ordered Ba₀.₅Sr₀.₂₅Ca₀.₂₅TiO₃ (I4/mmm); B3LYP (remark: doubtful: it includes the strain energy of another functional's geometry); ΔE_mix vs. P4/mmm BaSrTi₂O₆ and P4/mmm BaCaTi₂O₆ 0.258 meV/atom